Relaxed structures from a DFT study of interstitial O in amorphous In-Ga-Zn oxide (In:Ga:Zn = 2:1:2)

They can include metastable forms and reference structures, such as a clean host or a free molecule. Learned potentials proposed many of the starting structures, and made any amorphous part.

A periodic cell (Ga14In28O92Zn28, charge -2), relaxed in HSE06:
162
Lattice="12.7584 0 0 0 12.7584 0 0 0 12.7584" pbc="T T T"
O 3.64 1.871 0.125
O 6.697 4.396 0.075
O 3.195 8.389 0.14
Zn 4.413 10.095 0.146
Zn 4.577 6.878 0.234
Zn 11.33 2.833 0.267
In 8.582 5.354 0.327
In 0.348 5.672 0.275
O 9.058 0.357 0.482
Zn 10.182 10.662 0.546
Ga 0.63 11.877 0.511
In 5.763 2.667 0.658
O 10.839 8.724 0.698
O 9.603 3.65 1.055
In 7.325 9.174 1.119
O 6.083 10.994 1.09
O 11.711 11.741 1.329
O 8.244 7.141 1.448
Zn 12.634 8.983 1.431
O 1.658 2.8 1.596
O 0.877 7.236 1.676
O 1.872 12.599 1.666
O 11.389 1.902 2.039
O 4.154 6.505 1.999
O 7.004 1.715 2.076
In 9.034 1.818 2.073
O 3.633 10.146 2.089
O 4.601 3.319 2.241
O 12.341 4.83 2.182
In 2.741 8.111 2.229
O 8.993 9.99 2.201
In 3.218 1.665 2.266
Ga 11.388 0.184 2.646
In 9.884 8.052 2.559
Zn 0.176 3.056 2.698
Zn 10.449 4.434 2.651
O 0.976 9.957 2.77
Ga 2.282 11.219 2.752
Ga 4.707 5.021 2.9
O 6.269 8.793 3.054
In 5.348 10.865 3.063
O 4.395 0.126 3.248
Zn 7.143 7.007 3.176
Zn 12.5 6.559 3.251
O 6.488 5.262 3.357
O 11.691 8.472 3.447
O 9.71 0.234 3.479
Zn 8.681 11.291 3.5
Zn 6.135 1.062 3.643
O 10.438 6.087 3.586
O 9.3 3.183 3.845
O 6.925 11.953 3.996
O 12.527 12.427 4.009
O 8.6 7.774 4.347
O 3.001 8.104 4.273
In 12.278 10.263 4.306
O 3.057 2.03 4.423
Zn 7.504 3.971 4.369
O 3.75 4.981 4.466
O 12.49 2.666 4.63
O 2.442 11.499 4.553
O 6.302 2.461 5.038
O 0.632 6.226 4.954
O 10.264 10.684 4.982
Ga 3.23 0.32 5.081
Zn 2.637 6.398 5.056
Zn 6.077 8.666 5.071
O 4.882 10.245 5.079
Ga 9.653 6.42 5.246
Ga 0.154 0.953 5.267
Zn 0.332 4.385 5.53
In 2.893 9.707 5.518
Zn 9.823 12.494 5.539
In 10.384 2.944 5.61
In 4.239 3.315 5.564
O 8.29 5.264 5.69
Zn 9.27 9.145 5.69
O 0.7 9.529 5.895
In 6.32 11.525 6.02
Zn 12.638 7.586 6.131
O 7.454 9.731 6.061
O 1.643 0.639 6.241
O 4.662 0.128 6.259
O 11.298 0.839 6.294
O 11.276 4.67 6.268
O 10.611 7.697 6.262
O 8.106 12.73 6.447
Zn 7.353 1.907 6.583
O 1.867 3.848 6.605
O 5.533 7.7 6.794
O 5.495 4.367 6.901
In 6.825 5.995 6.964
O 2.479 6.752 6.98
O 9.004 2.711 7.095
Zn 1.83 2.088 7.546
O 3.855 2.45 7.669
O 8.261 7.471 7.711
O 3.041 9.745 7.658
Ga 2.049 5.177 7.847
Ga 4.704 0.831 7.958
In 0.851 9.872 7.977
Ga 11.715 0.395 8.104
O 12.65 8.016 8.091
In 7.025 9.122 8.081
Zn 11.453 4.883 8.157
In 3.814 7.717 8.195
O 6.029 11.108 8.153
O 6.498 1.205 8.304
Zn 10.638 7.875 8.332
O 0.216 1.659 8.54
O 12.349 11.482 8.499
In 8.12 12.257 8.492
Ga 4.854 3.899 8.552
O 8.752 10.312 8.587
O 0.53 5.176 8.845
O 10.069 0.537 8.925
Zn 9.586 2.567 8.904
O 3.527 5.091 8.954
O 6.758 5.639 9.007
O 10.172 6.101 9.066
O 3.716 0.061 9.267
In 4.2 10.783 9.338
Ga 8.351 6.555 9.419
O 5.133 8.832 9.452
O 11.086 3.608 9.603
Zn 0.575 6.954 9.584
O 2.549 7.426 9.916
O 1.427 10.068 9.948
O 5.511 3.309 10.125
O 7.678 8.201 10.225
O 10.713 8.635 10.178
In 6.807 1.719 10.357
In 0.028 2.601 10.405
In 9.17 9.904 10.547
O 8.691 2.406 10.594
In 12.572 11.181 10.633
O 7.847 12.466 10.55
Zn 10.358 4.98 10.761
Zn 3.198 5.731 10.778
O 2.055 2.365 10.865
Zn 6.483 4.86 10.907
Ga 5.983 7.943 10.863
O 8.421 5.547 11.042
In 9.772 0.6 11.208
O 5.106 6.348 11.221
In 3.06 0.495 11.32
O 10.642 11.347 11.306
O 3.934 11.221 11.394
O 0.289 7.219 11.508
In 1.783 8.732 11.496
O 11.507 1.521 11.633
O 1.038 12.588 11.625
Zn 11.094 7.688 11.811
O 6.05 1.048 12.127
O 0.114 3.756 12.234
O 2.456 5.041 12.388
O 8.331 10.317 12.376
O 10.77 5.849 12.45
Ga 2.12 3.204 12.565
O 5.819 8.555 12.578
O 0.57 10.105 12.616
In 7.261 12.219 12.68
